First-principles data

HSE06 run on Sr2PdAg, (110) thin film, about 13 Å thick, with Li for the outermost Ag (remark: doubtful) finished: D(E) averaged from about 0.2 eV below to about 0.2 eV above EF = 0.464 states/eV per atom
PBEsol run on Cs2CrF6, (110) film, about 13 Å thick, with Br for the outermost F finished: D(E) averaged from about 0.2 eV below to about 0.2 eV above EF = 0.894 states/eV per atom, near-EF spin polarization = 92.51 %, maximum atom-resolved spin moment = 1.939 μ_B
PBEsol run on Ca4Pt3Ag in R-3m, (10-10) surface plane, 5.7 Å film finished: D(E) averaged from about 0.2 eV below to about 0.2 eV above EF = 0.340 states/eV per atom
r2SCAN+rVV10 run on MgYSc in P4/nmm, (100) surface plane, 8.4 Å film finished: D(E) averaged from about 0.2 eV below to about 0.2 eV above EF = 1.284 states/eV per atom
PBEsol run on Sc5HfN4 in C2/m, (100) surface plane, 20.2 Å film finished: D(E) averaged from about 0.2 eV below to about 0.2 eV above EF = 0.447 states/eV per atom
HISS run on TaNbMoMn in P4mm, (110) surface plane, 13.2 Å film (remark: doubtful: the cells may be in different spin or electronic states, so their differences needn't come from the stated change) finished: D(E) averaged from about 0.2 eV below to about 0.2 eV above EF = 0.588 states/eV per atom
HSE06 run on Au2ZnAl2 in Pmmn, (100) surface plane, 10.7 Å film finished: D(E) averaged from about 0.2 eV below to about 0.2 eV above EF = 0.240 states/eV per atom
BLYP run on YPdAs2 in P4/nmm, (100) surface plane, 12.0 Å film finished: D(E) averaged from about 0.2 eV below to about 0.2 eV above EF = 0.565 states/eV per atom
vdW-DF3-opt2 run on MgZnBi in C2/m, ultrathin sheet, 1 layer finished: D(E) averaged from about 0.2 eV below to about 0.2 eV above EF = 0.205 states/eV per atom
r2SCAN run on Mn2ZnC in R3m, (11-20) surface, 8.4 Å film finished: D(E) averaged from about 0.2 eV below to about 0.2 eV above EF = 0.425 states/eV per atom, near-EF spin polarization = -5.09 %, maximum atom-resolved spin moment = 3.245 μ_B
WC run on Ti3Pd4In2 in P-3m1 finished: D(E) averaged from about 0.2 eV below to about 0.2 eV above EF = 0.841 states/eV per atom, near-EF spin polarization = 11.44 %, maximum atom-resolved spin moment = 0.336 μ_B
PBEsol run on C14 Laves phase GdOs2, (10-10) surface plane, 13.7 Å film finished: D(E) averaged from about 0.2 eV below to about 0.2 eV above EF = 1.154 states/eV per atom, near-EF spin polarization = 3.00 %, maximum atom-resolved spin moment = 7.040 μ_B